DFT results

compound; case; functional; remark; result
interstitial O at the coincidence interface of Al3Sc(111) with two sheets of graphene; most stable site, one solute atom per 0.87 nm², matched at 3:16 surface cells, rotated by 30°, graphene strained by 1.8% and 1.8%; r²SCAN+rVV10; an idealized interface, with no sites tried inside the graphene; "shortest O-Al distance from the solute 1.82 Å; shortest O-Sc distance from the solute 2.03 Å; Bader charge of the O solute -1.70 e; Voronoi volume of the O solute 14.1 Å³"
interstitial O at the Σ9 (221)[1-10] symmetric tilt grain boundary in CsCl-type NiAl; most stable site, one solute atom per 0.74 nm²; DFT (r2SCAN); -; "shortest O-Al distance from the solute 1.81 Å; shortest O-Ni distance from the solute 2.04 Å; Voronoi volume of the O solute 10.1 Å³"